According to r2SCAN ΔSCF, a complex of a chlorine-on-sulfur substitution and a rhenium-on-molybdenum substitution (ClS–ReMo) in 2H-molybdenum disulfide (2H polytype, at the measured lattice, charge 0, atom: Re with 5 S at 2.31 to 2.38 Å, part of the defect) (remark: such values missed their lab check, which had only other elements; the frozen core may make Re's shifts too large) has a Re 4f core-level binding energy shift relative to substitutional Re on the Mo site in charge state +1 of -1.51 eV, a Re 4f BE shift due to initial-state effects, relative to the Re-on-Mo defect at q = +1 of -1.50 eV and a final-state contribution to the Re 4f core-level shift relative to Re on the Mo site in charge state +1 of -0.01 eV.

At the PBEsol + Landauer transport level, Sn at the Σ3 (112)[1-10] symmetric tilt grain boundary in fcc Ir (substituting for Ir, 1.38 solute atoms per nm²) (remark: the same calculation in r2SCAN missed its lab check on pure metals' clean boundaries; may not be converged) shows a ΔRA relative to the clean boundary of 0.060 fΩ m², an area-specific resistance of 0.622 fΩ m², a 1 − T̄ (T̄ = mean electron transmission probability) of 55.6 % and an area-normalized Landauer conductance of 0.8933 ×10¹⁵ S/m².

According to RPBE-D3//r2SCAN+rVV10, SiHMe3 adsorbed on bare monoclinic HfO2(001) (coverage 0.95 per nm², reacted: split into SiC3H9 (on Hf and O) and H (on Hf), 1 Si-H bond opened) (remark: not checked against measurements; the surface is metastable, as it has a lower form; other products may be lower) has an adsorption energy with surface reaction, referenced to the gas-phase molecule (exothermic negative) of -1.66 eV.

According to LAK on r2SCAN geometries, a Zn atom (bonded to 4 O; 2.45 Å from the defect) at interstitial H (charge -1; as a hydroxyl; nearest metals Zn at 2.4 Å, Ga at 2.4 Å, Zn at 2.4 Å, Zn at 2.6 Å and Ga at 3.2 Å) in amorphous Ga-Zn oxide (Ga:Zn = 1:1) (remark: such values missed their lab check; a learned potential made the glass; metals trap two of the electrons; includes a lasting rearrangement of the glass) has a nuclear quadrupole coupling constant C_Q of ⁶⁷Zn of -22.6 MHz.

At the r2SCAN+rVV10 level, monoclinic (P21/c) HfO2 with La on 6.25% of the cation sites and compensating vacancies on 1.56% of the O sites (clamped to the polar phase's (001) plane at +1% biaxial strain, in its own lowest orientation, one quasi-random Hf30La2O63 cell) (remark: not checked against measurements) shows an energy relative to the polar orthorhombic Pca2_1 film of -16.1 meV per formula unit.

At the r2SCAN+rVV10 level, the band of the O-H stretch of weakly hydrogen-bonded OH bonded to Si (the 3rd highest in wavenumber of 3 such; one mode per cell) at the reacting site after the step O-H* + HfI4 → O-HfI3* + HI on α-cristobalite SiO₂(101) surface with 4.9 single silanol groups per nm² (in-plane cell area of 1.6 nm²) (remark: such values missed their lab check in r2SCAN+rVV10; the product may have lower forms) shows a harmonic frequency of 3616 cm⁻¹ and a harmonic band position after H → D exchange of 2634 cm⁻¹.

According to DFT-HSE06, interstitial H near the interface of ZrO2/SiO2 on Si(001) (1.3 Å into the amorphous SiO2 from interface 1, the upper (001) face of Si against SiO2, bonded to 1 O at charge +1, bonded to 1 Si at charge -1) (remark: one site in one model; its rebonding leaves an atom further out short of a bond; not converged with the cell's size; its depth differs with its charge; this method missed its lab check) has a (0/-1) charge transition level above the Si VBM of 0.63 eV, a (0/-1) charge transition level below the CBM of Si of 0.50 eV, an ε(0/-1) − E_VBM, a-SiO₂ of 4.49 eV, a (0/-1) charge transition level below the CBM of amorphous SiO₂ of 2.98 eV, an ε(0/-1) − E_VBM, a-ZrO₂ of 3.72 eV and a (0/-1) charge transition level below the CBM of amorphous ZrO₂ of 1.35 eV.

According to HSE06 on r2SCAN geometries, GaAs (F-43m) with 6.25% of the Ga atoms replaced by Hg (1.4×10²¹ cm⁻³) (neutral dopants on a regular lattice, r2SCAN cell of the dopant-free crystal, SOC off) (remark: not checked against measurements) has a Fermi level position below the VBM in a rigid-band model of the undoped host with the same number of holes of 0.354 eV and a density of states at the Fermi energy for a rigid-band model of the pristine host with equal hole density of 6.2e+21 per eV per cm³.